Calculated properties

Q: What does PBEsol give for ordered NbAs0.5P0.5 (#7) (biaxially strained by -1.5% in the (001) plane)?
A: The strain-induced change in total energy is 8.019 meV/atom and the average in-plane stress (tensile positive) is -5.304 GPa.

Q: What does PBEsol+D3(BJ)-ATM give for zinc-blende InAs (F-43m) (+2.25% biaxial strain in the (110) plane, other dimensions held)?
A: The strain-induced change in total energy is 11.72 meV/atom and the average in-plane stress (tensile positive) is 2.892 GPa.

Task: estimate the r2SCAN result for In3NP2 (#6) (biaxially strained by -1.6% in the (001) plane).
Answer: strain-induced change in total energy 6.120 meV/atom and average in-plane stress (tensile positive) -2.771 GPa

Q: What does PET-MAD-S 1.6 (machine-learned potential) give for Hf4TiC2N3 (R3m) (-0.75% uniaxial strain along [0001])?
A: The strain-induced change in total energy is 0.700 meV/atom and the longitudinal stress in uniaxial tension (+) or compression (−) is -2.595 GPa.